First-principles data

Formula; Space group; System; Theory; Remark; Result
CdTe; -; In_Cd center, most stable configuration of each charge state; r2SCAN; not checked against measurements; diagonal component of the isotropic elastic dipole tensor, P_11 = P_22 = P_33 (charge state +1, E_F at VBM, positive for lattice expansion) 1.8 eV
adsorbate-free Cu(111); -; band of the Mo-O stretch of O bonded to Mo (one mode per cell) at the reacting site after the step MoO2Cl2 → MoOCl2* + O*, 0.9 nm² supercell; rev-vdW-DF2; "not checked against measurements; the product may have lower forms"; absolute IR intensity A per cell (E-field perpendicular to the surface) 21 km/mol
amorphous In-Zn oxide (In:Zn = 5:1); -; O atom (neighbours In at 2.03 Å (which has 5 O), In at 2.06 Å (5 O), In at 2.12 Å (5 O)), defect-free, quenched sample 5, 1 eV broadening, energy scale calibrated to ZnO's measured peak; r2SCAN with a full core hole; "such values missed their lab check; a learned potential made the glass"; "oxygen K-edge photoabsorption onset (defined by σ reaching 0.25 Mb) 531.47 eV; O K-edge absorption centroid position in the 528–548 eV window 538.52 eV; 1st peak energy in O K-XANES (of 2 peaks) 533.1 eV; position of the 2nd of 2 oxygen K-edge absorption peaks 538.1 eV"
amorphous In-Ga oxide (In:Ga = 1:1); -; "Ga atom (bonded to 4 O; 2.82 Å from the defect) at interstitial H (charge +1; as a hydroxyl; nearest metals In at 2.5 Å, In at 2.6 Å, In at 2.7 Å, Ga at 2.8 Å and Ga at 2.8 Å)"; r2SCAN; "not checked against measurements; a learned potential made the glass; includes a lasting rearrangement of the glass; without the cell's charged background, about 0.2 eV higher per unit of positive charge; with the core hole its sign may differ"; "ΔE_B(Ga 1s, initial state) with respect to the pristine-film Ga average -0.03 eV; initial-state Ga 1s core-level binding energy shift relative to the same atom in the defect-free structure 0.05 eV"
acid ionization [As(C6H4O2)(OH)](aq) ⇌ H⁺(aq) + [AsO(C6H4O2)]⁻(aq); -; ligand, in any protonation state: catecholate; PBE0-D3(BJ)/SMD//B3LYP-D4 with 12 explicit outer waters; "the same calculation in ωB97M-V/SMD missed its lab check; the method's mean absolute error on like measurements is 2.2 log units"; acidity constant pK_a at 25 °C 4.7
the reaction Pt(cyclo[C(CH2)CHCHCHCH])(CH3)3* → Pt(CH3)3* + cyclo[C(CH2)CHCHCHCH]* on Pt(111); -; -; harmonic transition-state theory on RPBE//rev-vdW-DF2; -; log10 k_b (s⁻¹ per site, unit coverages) at 300 °C -2.7
bare alpha-Al2O3 (0001); -; "surface Al atom (bonded to 5 O; 0.7 Å below the adsorbate-free surface's top heavy atom) beside intact adsorbed SnCl4, at a coverage of 0.73/nm²"; PBEsol ΔSCF on r2SCAN+rVV10 geometries; "its lab check passed, but had no case like this; partly dissociated, with a bond stretched by over 18%; at best metastable, as a reacted form is lower"; Al 2p3/2 binding energy shift relative to the substrate peak -0.16 eV
HBr* → Br* + H* on tetragonal WSi2(112), Si termination, Br precoverage 6.4 nm⁻²; -; 1.24 nm² surface supercell; optB88-vdW//rev-vdW-DF2; "the same calculation in rev-vdW-DF2 missed its lab check on clean surfaces' barriers; the layer has a lower arrangement that the search missed; the surface itself rearranges"; "E_a,app (from the gas-phase reactant) 0.19 eV; difference in gas-referenced transition-state energy between the covered and clean surfaces (covered − clean) 0.52 eV"
otherwise H-covered diamond(111); -; reaction NH3(g) → NH2* + H* (dissociative adsorption) at two neighbouring top atoms (bare C and bare C), 0.88 nm² cell; r2SCAN+rVV10; its electronic state is in doubt; "d(N–C) at the TS (bond formed) 3.62 Å; d(H–C) at the TS (bond formed) 1.26 Å; TS bond length of the N–H bond that is cleaved 1.39 Å; minimum possible magnitude of the imaginary frequency at the saddle point 1076 cm-1"
m-HfO2(-111) (bare, then O exchanged for 2 Cl, 1.5/nm²); -; recoil ejection of HfCl from the surface, one trajectory at a recoil energy of 24.13 eV, collective outward-normal kick to HfCl including bridging ligands, 6 Hf-O, 1 Hf-Cl and 1 Cl-Hf surface bonds, Hf 2.49 Å below the highest atom, 1.31 nm² cell, 0 K, departing species defined as the kicked atoms and any ligands hanging on them, excluding any that split off; r2SCAN molecular dynamics; -; "kinetic energy associated with the fragment's normal velocity at 96.6 fs 8.04 eV; kinetic energy associated with the fragment's normal velocity at 115.99 fs 5.77 eV; kinetic energy associated with the fragment's normal velocity at 138.43 fs 5.24 eV; kinetic energy associated with the fragment's normal velocity at 164.83 fs 4.18 eV; kinetic energy associated with the fragment's normal velocity at 191.07 fs 3.39 eV; kinetic energy associated with the fragment's normal velocity at 219.35 fs 3.50 eV"
the reactant complex of the gas-phase ligand exchange TiH3I + AlH3 → TiH4 + AlH2I; -; singlet; ωB97X-D3(BJ); -; "aluminum–iodine distance for the bond that the reaction forms 4.66 Å; MBO(Al–I) for the bond formed during the reaction 0.00"
bilayer of GaSe-type In2SSe (S-In-In-Se from the bottom) midway between AbbA BccB and AbbA CaaC stacking; -; stacking sequence read from the bottom up, capital letters denote anions; optB86b-vdW; not checked against measurements; electrostatic potential jump from the vacuum below to the vacuum above 417.5 mV
amorphous In-Ga-Zn oxide (In:Ga:Zn = 2:3:1); -; "Zn atom (with a share of the trapped electrons; neighbours O at 1.89, 1.95 and 2.11 Å; nearest metal Ga at 2.45 Å; 1.95 Å from the defect) at an O vacancy (charge 0; the missing O was bonded to 1 In, 1 Ga and 2 Zn; nearest metals Ga at 1.3 Å, Zn at 1.8 Å, Zn at 1.9 Å, In at 2.4 Å and In at 3.3 Å)"; r2SCAN; "such values missed their lab check; a learned potential made the glass"; "nuclear quadrupole coupling constant C_Q of ⁶⁷Zn 25.3 MHz; EFG asymmetry parameter η 0.53"
rhombohedral Bi2Te3; -; Cd_Bi center; HSE06 + a hydrogenic model with r2SCAN's band mass; "spin-orbit coupling matters here, and is left out; this method missed its lab check"; "(0/−1) charge transition level above the VBM 0.00 eV; (0/−1) charge transition level below the CBM 0.86 eV"
zero-bias junction of w-Ga0.67Sc0.33N(0001) with N-terminated VN(111) on both sides; -; film thickness: 8 cation planes, alloy order: zigzag minority-cation chains, electrodes: rock-salt VN strained to the film, interfaces: abrupt, single domain, plane order: tail to head of P; r2SCAN+rVV10; "not checked against measurements; an electrode reconstructed"; "DOS at the Fermi level in cation layer 1 0.0089 per eV per cation; DOS at the Fermi level in cation layer 2 0.0012 per eV per cation; DOS at the Fermi level in cation layer 3 0.00022 per eV per cation; DOS at the Fermi level in cation layer 4 5.4e-05 per eV per cation; DOS at the Fermi level in cation layer 5 8.2e-05 per eV per cation; DOS at the Fermi level in cation layer 6 0.00030 per eV per cation"
a single In adatom on W(110); -; -; PBEsol; the same calculation in r2SCAN+rVV10 missed its lab check on metal adatoms; adatom binding energy relative to the free atom (negative = bound) -3.367 eV
reaction Ni(EtCp)* + H* → Ni* + EtCpH* on Al-terminated Ni2Al3(10-11); -; EtCpH: 1-ethylcyclopentadiene; r2SCAN+rVV10//rev-vdW-DF2; "the same calculation in rev-vdW-DF2 missed its lab check; the surface itself rearranges; the saddle is only one stage's, and another may be higher; DFT didn't follow the whole path"; transition-state energy relative to the separately adsorbed reactants 3.02 eV
Pt at the coincidence interface of Rh(111) with O-terminated α-quartz SiO2(0001); -; substituting for Rh 1.1 Å from the interface plane, one solute atom per 0.81 nm², matched at 13:4 surface cells, rotated by 13.9°, SiO2 strained by -1.5% and -1.5%; r2SCAN; "not checked against measurements; an idealized interface, with no sites tried inside the SiO2"; dopant or impurity segregation energy, bulk Rh substitutional site as zero (negative if trapped) 0.02 eV
gaseous CrCp(CO)(NO); -; name: carbonyl(cyclopentadienyl)(nitrosyl)chromium; binary-encounter-Bethe (BEB) theory on Hartree-Fock orbitals with an ωB97M-V threshold; "not checked against measurements; its ionization threshold is unsure; spin-contaminated"; "electron-impact total ionization cross section (TICS) at 50 eV 16.6 Å²; electron-impact total ionization cross section (TICS) at 70 eV 18.2 Å²; electron-impact total ionization cross section (TICS) at 100 eV 18.4 Å²; electron-impact total ionization cross section (TICS) at 200 eV 15.4 Å²; electron-impact total ionization cross section (TICS) at 500 eV 9.48 Å²; electron-impact total ionization cross section (TICS) at 1000 eV 5.87 Å²"
O3* → O2* + O* on Rh(111) with 1.3 hfac ligands per nm² preadsorbed; -; 1.57 nm² cell, hfac: hexafluoroacetylacetonate; r2SCAN+rVV10//rev-vdW-DF2; "the same calculation in rev-vdW-DF2 missed its lab check on clean surfaces' barriers; no saddle, as the path falls straight to the products; the slab's lower magnetic state isn't used; a reactant or product has no intact minimum"; "proposed-path peak energy vs. separately adsorbed products 2.57 eV; maximum energy along the proposed reaction path, relative to the gas-phase reactant -3.21 eV"
the aqueous cleavage of the Si-Si bond of SiH2F-SiH3 (a cluster model of silicon) by F⁻ with NH4⁺; -; 3 further explicit waters, etchant at 1 mol/L, its parts already together, associative path; LC-ωPBE-D3(BJ)/SMD//B3LYP-D4; "this method missed its lab check; no saddle was found, so a constrained structure stands in for it"; Gibbs energy of activation Δ‡G for TS1 measured from the isolated reactants (formation of the Si-F bond, 25 °C) 27.1 kJ/mol
bare InN(000-1)-2×2 surface with In adatoms; -; "reaction Al(CH3)3(g) → Al(CH3)2* + CH3* (dissociative adsorption; Al(CH3)2 goes to the N rest atom and CH3 to the In adatom) at an adatom and the nearest rest atom (bare In and bare N), surface cell area 1.30 nm²"; r2SCAN+rVV10; -; "difference in zero-point energy between the transition state and the adsorbed state -0.01 eV; ΔE_ZPE of the TS with respect to the separated reactants 0.00 eV; zero-point vibrational contribution to ΔE_ads in the pre-reaction state 0.01 eV; zero-point correction to ΔE_rxn, from the separated reactants to the product 0.03 eV"
4H-SiC; P6_3mc, hexagonal; V_Si–F_i center, at the h site of Si, total magnetic moment 0 μ_B for q = +1 and 1 μ_B for q = 0; DD-r2SCAN + one-dimensional multiphonon theory with HSE06 coupling; "the same atoms are lower as another defect; the spin is unsure; such values missed their lab check badly, and real capture can be far faster"; σ_p (direct multiphonon, 300 K, q = 0) 2.3e-14 cm²
amorphous indium gallium zinc oxide with an atomic ratio of In:Ga:Zn = 1:1:4; -; "O atom (bonded to 1 In, 1 Ga and 1 Zn; 2.75 Å from the defect) at interstitial H (charge -1; as H on metal; nearest metals Zn at 1.6 Å, Zn at 1.8 Å, Zn at 2.7 Å, Zn at 3.0 Å and Ga at 3.1 Å)"; LAK on r2SCAN geometries; "such values missed their lab check; a learned potential made the glass; usually not the lowest form at this charge"; ¹⁷O quadrupolar coupling constant C_Q 3.88 MHz